{"formula": "La4PdPt7Ag2Ga6", "sg": "I-42m", "xc": "HSE06 hybrid DFT", "remark": "doubtful: it includes the strain energy of another functional's geometry", "excess enthalpy over a mechanical mixture of P-4m2 La2Pd4AgGa3 and P-4m2 La2Pt4AgGa3 [meV/atom]": -3.045}